DFT results

With DFT (r2SCAN), we obtain for hexagonal HfLaGe3 (space group P63/mmc) a permittivity at 633 nm (ε1) of 8.9 and a permittivity at 633 nm (ε2) of 23.
With DFT (r2SCAN), we obtain for rhombohedral TiYN2 (space group R-3m) a unscreened plasma energy of free electrons of 5.32 eV, a least unscreened plasma energy over polarisations of 5.14 eV, a lowest plasmon of 14.07 eV, a plasmonic quality −ε1/ε2 at 633 nm of 0.03, a sunlight absorbed by an opaque piece of 49 % and a daylight through a 10 nm film of 70 %.
Calculations on orthorhombic Sn8Ni3La4 (space group Pmm2) with DFT (r2SCAN) yield an elastic constant (C44) of 45.5 GPa, an elastic constant (C55) of 40.0 GPa and an elastic constant (C66) of 46.0 GPa.
With r2SCAN+rVV10, we obtain for Fr2Fe3S4 (space group Ibam) a mean Bader basin volume (Fr) of 36.4 Å³, a mean Bader basin volume (Fe) of 12.7 Å³ and a mean Bader basin volume (S) of 28.2 Å³.